Calculated properties

Q: What does HSE06 on r²SCAN+rVV10 geometries give for wurtzite AlN with Zr on 6.25% of the cation sites and compensating vacancies on 2.08% of the cation sites ((0001) film at +2% biaxial strain, one quasi-random Al44Zr3N48 cell, uniform polarization reversal through the layered hexagonal structure) (remark: not checked against measurements)?
A: The activation barrier for ferroelectric switching is 198.3 meV per formula unit.

Task: estimate the r²SCAN+rVV10 result for CF2 adsorbed on bare GaP(110) (coverage 0.80 per nm², intact) (remark: a bond of the surface opens).
Answer: shortest bond length between an C atom of the adsorbate and an Ga atom of the surface 1.98 Å, shortest bond length between an C atom of the adsorbate and an P atom of the surface 1.90 Å and maximum change in C–F bond length upon adsorption 0.094 Å

Task: estimate the PBE0-D3(BJ)//ωB97X-D3(BJ) result for the gas-phase dissociation MnCp(CO)2(CNMe) → Mn(CO)2(CNMe) + Cp (CNMe: methyl isocyanide) (remark: not checked against measurements; the double hybrid and the other functionals disagree).
Answer: energy required to break the bond at T = 0 K 4.21 eV

Task: estimate the DD-RSH-CAM result for a carbon-on-cadmium substitution in ordered Mg₀.₇₅Cd₀.₂₅Te (space group P-43m) (atomically ordered alloy) (remark: a further charge may be stable).
Answer: highest stable charge state 2 e and lowest thermodynamically stable charge state -2 e

Task: estimate the RPBE result for vacancy-assisted diffusion of substitutional gallium on gold sites in Au (space group Fm-3m) (path: the lowest for long-range travel) (remark: a rival form or path lies close; the same calculation in PBEsol missed its lab check).
Answer: activation volume for migration (positive when the barrier increases with pressure) 2.4 Å3, minimum ∂E_m/∂ε_biax over orientations, (111) plane, tensile strain positive -32 meV/%, biaxial strain sensitivity of the activation energy for migration, (111) plane, tension positive, signed maximum over orientations 16 meV/%, smallest signed change in migration barrier per unit tensile strain over all orientations, uniaxial stress along [100] -26 meV/% and largest (most positive) strain coefficient of the migration energy among orientations, under uniaxial tension along [100] 11 meV/%

Q: What does DD-r²SCAN give for a substitutional indium impurity adjacent to a substitutional platinum impurity in diamond cubic Si (lowest-energy structure taken separately for each charge)?
A: The lowest eigenvalue of the elastic dipole tensor in charge state +1, with the Fermi level at the VBM (positive for lattice expansion) is 4.7 eV, the middle principal elastic dipole moment at charge +1, Fermi level at VBM (sign convention: positive expands the crystal) is 7.1 eV and the most positive principal value of the elastic dipole tensor for charge state +1, Fermi level pinned at the VBM (positive for an expansive defect) is 7.1 eV.

Task: estimate the HSE06 result for N on O's site next to N on O's site in α-quartz GeO2 (space group P3121) (charge +1, spin 1/2, about C1 symmetry, nucleus: N with 1 N at 1.35 Å and 2 Ge at 1.92 to 1.96 Å, part of the defect, 1.35 Å from the atom with the most spin).
Answer: local p-channel spin population (PAW-sphere projection) 0.295 electrons

Q: What does PBE0-D3(BJ)//ωB97X-D3(BJ) give for the gas-phase dissociative ionization e⁻ + Te(NH2)(OtBu) → Te(NH2)⁺ + OtBu + 2 e⁻ (remark: not checked against measurements; a ground state's spin is unsure)?
A: The thermodynamic energy threshold E_thr at 0 K is 10.37 eV.

Task: estimate the r²SCAN result for an N vacancy with added F near the interface of Si₃N₄ on the polar faces of Al₀.₂₅Ga₀.₇₅N (1.2 Å into amorphous Si₃N₄ from interface 1 (metal-polar Al₀.₂₅Ga₀.₇₅N(0001)/Si₃N₄)) (remark: one site in one model; shallow levels aren't counted).
Answer: charge state with minimum formation energy at the Al₀.₂₅Ga₀.₇₅N VBM 2 e and most stable defect charge when the Fermi energy is at the bottom of the Al₀.₂₅Ga₀.₇₅N conduction band 0.00 e

Task: estimate the binary-encounter-Bethe (BEB) theory on G0W0 levels//ωB97X-D3(BJ) result for gaseous IrCp(CO)(PF3) (name: carbonyl(cyclopentadienyl)(trifluorophosphine)iridium) (remark: not checked against measurements).
Answer: peak total electron-impact ionisation cross-section 27.1 Å² and electron energy at which the ionization cross section peaks 82 eV

Q: What does binary-encounter-Bethe (BEB) theory on G0W0 levels//ωB97X-D3(BJ) give for gaseous ZnCp (name: (cyclopentadienyl)zinc) (remark: not checked against measurements)?
A: The electron energy at which the ionization cross section peaks is 74 eV.

Task: estimate the PBEsol result for Cl migration by the interstitial mechanism in CaF2 (space group Fm-3m) (path: the lowest for long-range travel, charge +1) (remark: not checked against measurements).
Answer: lowest principal component of the activation elastic dipole tensor, transition state minus the orientation average of the ground state (positive if the crystal expands) -5.5 eV, intermediate principal component of the activation elastic dipole, saddle point minus orientation-averaged ground state (positive if it expands the crystal) -1.1 eV and highest principal value of the activation elastic dipole tensor (saddle point minus orientation-averaged ground state, positive for expansion) -0.1 eV

Q: What does ωB97M-V/SMD//B3LYP-D4 give for acid hydrolysis of the Si–N bond in the SiCN cluster model SiF₃-NHSi(CH₃)₃ by aqueous H₃O⁺ (microsolvated by 3 extra waters, 1 mol/L etchant, associative route) (remark: this method missed its lab check; probably too high, as the hydronium must stay beside the bond)?
A: The electronic energy of the pre-reaction complex with respect to the separated reactants is -26.1 kJ mol⁻¹, the electronic energy of the Si–O bond-forming first transition state with respect to the separated reactants is -21.5 kJ mol⁻¹, the electronic energy of intermediate 1 (adduct) referenced to the infinitely separated reactants is -26.8 kJ mol⁻¹, the E_el(TS2, H transfer) − E_el(separated reactants) is -21.5 kJ mol⁻¹, the electronic energy of the addition intermediate Int2 relative to the separated-reactant asymptote is -61.0 kJ mol⁻¹ and the electronic energy of TS3 (H transfer) relative to the separated reactants is -53.8 kJ mol⁻¹.

Task: estimate the r²SCAN molecular dynamics result for one impact of a neutral 25 eV Xe atom on monolayer of WSe2 (incident along the normal, on a line that passes 0.51 Å from Se at the top and 1.48 Å from W 1.7 Å below the top, slab at 0 K, depths below the host's highest atom, negative above it) (remark: one trajectory, not a mean).
Answer: E_k(projectile) at t = 1.3 fs 25.02 eV, E_k(projectile) at t = 11.6 fs 24.97 eV, E_k(projectile) at t = 22.3 fs 24.44 eV, E_k(projectile) at t = 33.4 fs 21.45 eV, E_k(projectile) at t = 46.1 fs 11.25 eV and E_k(projectile) at t = 49.3 fs 8.41 eV

Q: What does HSE06 give for a C vacancy near the interface of nitrided SiO2 on the polar faces of 4H-SiC (3.8 Å into the 4H-SiC from interface 1, the Si face, (0001), of 4H-SiC against nitrided SiO2) (remark: one site in one model; shallow levels aren't counted)?
A: The most stable defect charge state at the valence-band edge of 4H-SiC is 2 e and the stable charge state at the CBM of 4H-SiC is -2 e.

Q: What does HSE06 give for polar orthorhombic Hf₀.₅Zr₀.₅O₂ (space group 29) with cation-site Tm at 12.5% and compensating O vacancies on 3.12% of the O sublattice (zero stress, one Hf₁₄Zr₁₄Tm₄O₆₂ special quasirandom structure (SQS))?
A: The direction-averaged clamped-strain static permittivity is 24.0, the ε_a at fixed strain (static, long axis) is 20.0, the static dielectric constant along b at fixed strain is 23.7 and the clamped static relative permittivity along the polar axis c is 28.2.

Q: What does transition-state theory on RPBE//r²SCAN+rVV10 give for the reaction O-AlMeCl* + H → O-AlCl* + CH4 (ligand's removal by a hydrogen atom; following O-H* + AlMe2Cl → O-AlMeCl* + CH4; the grafted Al is bonded to one O and one OH of the surface) on α-cristobalite SiO2(101) with 4.9 single silanols per nm² (1.63 nm² cell) (remark: not checked against measurements)?
A: The log10 of the gas-surface reaction rate per available site (s⁻¹) at a reactant partial pressure of 1 Torr and 100 °C is -7.4, the log10 of the gas-surface reaction rate per available site (s⁻¹) at a reactant partial pressure of 1 Torr and 200 °C is -4.7, the log10 of the gas-surface reaction rate per available site (s⁻¹) at a reactant partial pressure of 1 Torr and 300 °C is -2.9 and the log10 of the gas-surface reaction rate per available site (s⁻¹) at a reactant partial pressure of 1 Torr and 400 °C is -1.7.

Q: What does rev-vdW-DF2 on r²SCAN+rVV10 geometries give for one In atom on free-standing monolayer 1H-MoS2 with two S vacancies, one in each face and as close as they can be, at 4% biaxial tension (remark: not checked against measurements; the saddle is unconfirmed; assumes that the spin changes freely)?
A: The through-plane migration barrier across the sheet from the landing site is 1.98 eV.

Task: estimate the r²SCAN-D4//ωB97X-D3(BJ) result for gas-phase ligand exchange between NbH₃F₂ and BH₃ to form NbH₄F and BH₂F (remark: not checked against measurements).
Answer: ΔH of reaction at 298 K 87.9 kJ mol⁻¹

Q: What does r²SCAN on a learned potential's geometries give for an excess fluorine atom in a-Ti₄₇N₃₃O₂₀ (results from individual cells averaged) (remark: a learned potential made the glass)?
A: The ⟨l⟩ along the easiest endless path is 1.4 Å.

Task: estimate the RPBE//rev-vdW-DF2 result for Si₃H₈* → SiH₃SiHSiH₃* + H* on Nb-precovered, Si-terminated NbSi₂(10-12) (16.9 Nb/nm²) (simulation cell of 1.53 nm² in the surface plane) (remark: the surface itself rearranges; the layer rearranges into a lower form than its reference; the layer is metastable; only an estimate, as no saddle converged; a reactant or product has no intact minimum).
Answer: transition-state energy referenced to the vapour-phase reactant -1.47 eV and ΔE_TS relative to the clean surface (gas-phase reference for both) -1.51 eV

Task: estimate the ωB97M-V//ωB97X-D3(BJ) result for the gas-phase ion-pair formation e⁻ + LaCp2Br → LaCpBr⁺ + Cp⁻ + e⁻ (remark: not checked against measurements).
Answer: thermodynamic energy threshold E_thr at 0 K 7.86 eV

Q: What does PBE0-D3(BJ)/SMD//B3LYP-D4 give for the scission of the B–O bond in the borosilicate glass model cluster B(OH)₂-OSi(OH)₃ by aqueous OH⁻ (microsolvated by 2 extra waters, 1 mol/L etchant, associative route) (remark: this method missed its lab check)?
A: The free energy of the pre-reaction complex with respect to the isolated reactants at 25 °C is -41.6 kJ mol⁻¹, the Gibbs free energy change at 25 °C from the separated reactants to transition state 1 (B-O bond-forming step) is 7.8 kJ mol⁻¹, the free energy of intermediate 1 (adduct) at 25 °C with respect to the separated reactants is 5.6 kJ mol⁻¹, the Gibbs free energy of the second intermediate (adduct) relative to the separated reactants at 25 °C is -38.4 kJ mol⁻¹, the ΔG‡ for B-O bond cleavage via TS3 measured from the separated reactants at 25 °C is 13.9 kJ mol⁻¹ and the ΔG(separated reactants → product complex) at 25 °C is -37.1 kJ mol⁻¹.

Task: estimate the DD-PBE0 on HSE06 geometries result for a vanadium-on-silicon substitution in β-N₄Si₃ (charge 0, spin 1/2, about Cs symmetry, nucleus: Si with 4 N at 1.71 to 1.74 Å, 2.96 Å from the atom with the most spin, mean of 2 alike).
Answer: spin density integrated over the atom's Voronoi cell 0.005 electrons

Task: estimate the PBEsol result for random substitution of aluminum by tantalum in Al₂Cu (space group I4/mcm) (Al-site fraction 18%, overall site fraction 11.9/100).
Answer: electronic density of states at the Fermi energy, N(E_F) 0.40 states/(eV atom)

Q: What does PBEsol ΔSCF on r²SCAN+rVV10 geometries give for a surface O atom (bonded to 5 La; 3.3 Å below the adsorbate-free surface's top heavy atom) beside the adsorbed product of the step O-AlCl2* + H2O → O-AlCl(OH)* + HCl (earlier: AlCl3 monomer binds at O-H and loses Cl as HCl) on hydroxylated hexagonal La2O3(0001), with 10.0 OH per nm² (coverage 0.83 per nm²) (remark: its lab check passed, but had no case like this; one of several forms of this termination; the surface is metastable, as it has a lower form; the substrate's O line converged slowly; the product may have lower forms; a little less sure, as it converged slowly)?
A: The ΔBE(O 1s) vs. the substrate peak is -0.46 eV.

Task: estimate the B2GP-PLYP-D3(BJ)//ωB97X-D3(BJ) result for gaseous In(allyl)Me2 (name: (allyl)dimethylindium) (remark: not checked against measurements).
Answer: adiabatic electron affinity (AEA) 0.45 eV and anion vertical electron detachment energy (VEDE) 1.12 eV

Q: What does PBEsol ΔSCF on r²SCAN+rVV10 geometries give for a surface O atom (bonded to 3 Zn, and to Zr of the adsorbate; 1.7 Å below the adsorbate-free surface's top heavy atom) beside reacted ZrCl4 (split into Cl3F2Zr (with F2 from the slab, on O and Zn) and Cl (on Zn)) on fluorinated hexagonal (wurtzite) ZnO(10-10) with a surface F density of 11.9 nm⁻² (adsorbate coverage of 0.75 per nm²) (remark: its lab check passed, but had no case like this; the surface is metastable, as it has a lower form; other products may be lower)?
A: The O 1s BE (vs. E_vac of the adsorbate-free surface, one-point calibration to experiment) is 537.46 eV and the ΔBE(O 1s) vs. the substrate peak is 0.27 eV.

Task: estimate the rev-vdW-DF2 result for the band of the antisymmetric Mo-O stretch of O bonded to three Mo and Si (the lower in wavenumber of 2 such; one mode per cell) at the reacting site after the step SiMe3(NMe2) → SiMe3* + NMe2* on Mo(110)-(2×1)-O with O in threefold hollows at half-monolayer coverage (lateral cell size 1.1 nm²) (remark: not checked against measurements; the product may have lower forms).
Answer: per-cell infrared absorption intensity for light polarized normal to the surface 0.0 km/mol

Q: What does HSE06 give for indium on the silicon site near the interface of a-SiO₂ on a-InGaZnO₄ (0.9 Å into the amorphous SiO2 from interface 2, at a site bonded to 4 O, Fermi level at the VBM of amorphous InGaZnO4, against tetragonal In and Si) (remark: one site in one model; includes a wider rearrangement of the stack; not converged with the cell's size; a hybrid's energy for a metal is a doubtful reference; not checked against measurements)?
A: The formation energy, charge state +1 is 5.84 eV.

Task: estimate the LAK on r²SCAN geometries result for a Ga atom (bonded to 4 O at 1.83 to 1.90 Å) in amorphous In-Ga-O with In:Ga = 1:2 (sample 7, generated by quenching, no defect introduced) (remark: such values missed their lab check; a learned potential made the glass).
Answer: ⁷¹Ga NMR quadrupolar coupling parameter C_Q -23.5 MHz

Q: What does G0W0@ωB97X-D3(BJ)//ωB97X-D3(BJ) give for gaseous TiCl3Br (name: bromotrichlorotitanium) (remark: not checked against measurements)?
A: The BE of occupied level 1 (levels counted from the highest, degeneracies grouped) is 11.3 eV, the BE of occupied level 2 (levels counted from the highest, degeneracies grouped) is 11.9 eV, the BE of occupied level 3 (levels counted from the highest, degeneracies grouped) is 12.7 eV, the BE of occupied level 4 (levels counted from the highest, degeneracies grouped) is 12.7 eV, the BE of occupied level 5 (levels counted from the highest, degeneracies grouped) is 13.0 eV and the BE of occupied level 6 (levels counted from the highest, degeneracies grouped) is 13.2 eV.